Simulation summary

- an O vacancy with added Cl near the interface of amorphous Al2O3 on amorphous In3GaZn2O8, 0.4 Å into the amorphous In3GaZn2O8 from interface 1: HISS (remark: one site in one model; shallow levels aren't counted) q for E_VBM ≤ E_F ≤ E_CBM in a-In3GaZn2O8 1 e